Computed values

* TaN(100) (cubic, clean, distorted), surface Ta atom (bonded to 5 N, and to N of the adsorbate; 0.5 Å below the adsorbate-free surface's top heavy atom; one of 3 alike) beside intact adsorbed Zr(NEtMe)4, 0.65 nm⁻² coverage: RPBE ΔSCF on r2SCAN+rVV10 geometries (remark: its lab check passed, but had no case like this; the thin slab distorts; the surface is metastable, as it has a lower form; the slab is probably too thin, so it may be 0.4 eV off) Ta 4f7/2 binding energy shift relative to the substrate peak -0.10 eV